Computed values

TiNb3Al6Pt6 [Pmm2] by PET-OMAD-S (machine-learned potential) → transverse speed of sound in a polycrystal 2.667 km/s, elastic Debye temperature 356.7 K
Hf4Cu4Sn2Si2As3P [Fmm2, No. 42] by SevenNet-0 (machine-learned potential) → transverse speed of sound in a polycrystal 1.901 km/s, elastic Debye temperature 248.5 K
Ba2SrMg2As4 [C2/m, No. 12] by PET-OMat-S (machine-learned potential) → transverse speed of sound in a polycrystal 2.291 km/s, elastic Debye temperature 246.1 K
TiNb2Ni3Cu3Al3 [Imm2] by MACE-MPA-0 (machine-learned potential) → transverse speed of sound in a polycrystal 2.832 km/s, elastic Debye temperature 397.2 K